Calculated properties

* the gas-phase addition MoOCl3 + SiH4 → Mo(SiH3)(OH)Cl3: ωB97X-D3(BJ) entropy of activation at 298 K and 1 bar (doublet pathway, from separated reactants) -161.7 J/(mol K), vibrational zero-point component of Δ‡H on the doublet PES referenced to the separated reactants 2.0 kJ mol⁻¹
* gas-phase protolysis ScCp3 + HI → ScCp2I + CpH: ωB97X-D3(BJ) entropy of activation at 298 K and 1 bar (singlet pathway, from separated reactants) -140.6 J/(mol K), vibrational zero-point component of Δ‡H on the singlet PES referenced to the separated reactants -0.5 kJ mol⁻¹
* gas-phase reaction HF + Si(OSiH3)3 → H + SiF(OSiH3)3, second reactant: a molecular model of an E′ centre, which is a threefold Si with an unpaired electron; surface modeled: silica: ωB97X-D3(BJ) entropy of activation at 298 K and 1 bar (doublet pathway, from separated reactants) -162.9 J/(mol K), vibrational zero-point component of Δ‡H on the doublet PES referenced to the separated reactants -1.5 kJ mol⁻¹
* gas-phase oxidative addition MoCp(CO)(NO) + H2O → MoHCp(OH)(CO)(NO): ωB97X-D3(BJ) (ωB97X-V for some structures) entropy of activation at 298 K and 1 bar (singlet pathway, from separated reactants) -155.7 J/(mol K), vibrational zero-point component of Δ‡H on the singlet PES referenced to the separated reactants -1.9 kJ mol⁻¹
* the gas-phase reaction HfCpCl3 + cyclo[NHSiH2NHSiH2] → Hf(NHSiH2NHSiH2Cl)CpCl2, second reactant: a molecular model of a silazane ring of two Si; surface modeled: silicon nitride: ωB97X-D3(BJ) (remark: a structure keeps a stray imaginary mode) entropy of activation at 298 K and 1 bar (singlet pathway, from separated reactants) -209.5 J/(mol K), vibrational zero-point component of Δ‡H on the singlet PES referenced to the separated reactants 8.7 kJ mol⁻¹
* addition reaction WOF4 + SiH2Cl2 → W(SiH2ClO)ClF4 in the gas phase: ωB97X-D3(BJ) entropy of activation at 298 K and 1 bar (singlet pathway, from separated reactants) -173.6 J/(mol K), vibrational zero-point component of Δ‡H on the singlet PES referenced to the separated reactants 4.1 kJ mol⁻¹
* gas-phase abstraction Ru(cymene)(tmm) + H → Ru(cyclo[C(C(CH3)2)CHCHC(CH3)CHCH])(tmm) + H2, cymene: p-cymene, tmm: trimethylenemethane: ωB97X-D3(BJ) entropy of activation at 298 K and 1 bar (doublet pathway, from separated reactants) -95.5 J/(mol K), vibrational zero-point component of Δ‡H on the doublet PES referenced to the separated reactants -7.4 kJ mol⁻¹
* gas-phase reaction MoOF4 + Si(OH)(NH2)3 → MoO(OSi(NH2)3)F3 + HF, second reactant: a molecular model of a silanol on nitride; surface modeled: silicon nitride: ωB97X-D3(BJ) entropy of activation at 298 K and 1 bar (singlet pathway, from separated reactants) -182.1 J/(mol K), vibrational zero-point component of Δ‡H on the singlet PES referenced to the separated reactants -4.4 kJ mol⁻¹
* gas-phase reaction Si(CH3)2(N(CH3)2)2 + Si(OH)2(OSiH3)2 → Si(CH3)2(N(CH3)2)(OSi(OH)(OSiH3)2) + HN(CH3)2, second reactant: a molecular model of a geminal silanol; surface modeled: silica: ωB97X-D3(BJ) entropy of activation at 298 K and 1 bar (singlet pathway, from separated reactants) -238.1 J/(mol K), vibrational zero-point component of Δ‡H on the singlet PES referenced to the separated reactants 16.8 kJ mol⁻¹
* ligand-exchange reaction SiH3N(CH3)2(g) + Al(C2H5)3(g) → SiH2(CH2CH3)(N(CH3)2)(g) + AlH(C2H5)2(g): ωB97X-D3(BJ) entropy of activation at 298 K and 1 bar (singlet pathway, from separated reactants) -215.2 J/(mol K), vibrational zero-point component of Δ‡H on the singlet PES referenced to the separated reactants 14.9 kJ mol⁻¹
* vapor-phase ligand metathesis of SiCl(CH3)3 with SiH2Cl2 giving SiCl2(CH3)2 and SiH2ClCH3: ωB97X-D3(BJ) entropy of activation at 298 K and 1 bar (singlet pathway, from separated reactants) -189.4 J/(mol K), vibrational zero-point component of Δ‡H on the singlet PES referenced to the separated reactants 7.3 kJ mol⁻¹
* gas-phase protolysis RuCp2 + HCOOH → Ru(HCOO)Cp + CpH: ωB97X-D3(BJ) entropy of activation at 298 K and 1 bar (singlet pathway, from separated reactants) -142.8 J/(mol K), vibrational zero-point component of Δ‡H on the singlet PES referenced to the separated reactants -4.3 kJ mol⁻¹
* protonolysis reaction Rh(CH2CHCH2)3(g) + H2O2(g) → Rh(CH2CHCH2)2(OOH)(g) + CH3CHCH2(g): ωB97X-D3(BJ) entropy of activation at 298 K and 1 bar (singlet pathway, from separated reactants) -174.5 J/(mol K), vibrational zero-point component of Δ‡H on the singlet PES referenced to the separated reactants -6.3 kJ mol⁻¹
* addition reaction WOF4 + N2H4 → W(NH2NH)(OH)F4 in the gas phase: ωB97X-D3(BJ) entropy of activation at 298 K and 1 bar (singlet pathway, from separated reactants) -183.0 J/(mol K), vibrational zero-point component of Δ‡H on the singlet PES referenced to the separated reactants -2.3 kJ mol⁻¹
* gas-phase oxidative-addition pathway from RhCl(CO) + CH3CH2I to Rh(C2H5)ClI(CO): ωB97X-D3(BJ) entropy of activation at 298 K and 1 bar (singlet pathway, from separated reactants) -174.0 J/(mol K), vibrational zero-point component of Δ‡H on the singlet PES referenced to the separated reactants 1.2 kJ mol⁻¹
* the gas-phase oxidative addition Ir(acac)(cod) + H2 → IrH2(acac)(cod), acac: acetylacetonate, cod: 1,5-cyclooctadiene: ωB97X-D3(BJ) entropy of activation at 298 K and 1 bar (singlet pathway, from separated reactants) -117.1 J/(mol K), vibrational zero-point component of Δ‡H on the singlet PES referenced to the separated reactants 12.7 kJ mol⁻¹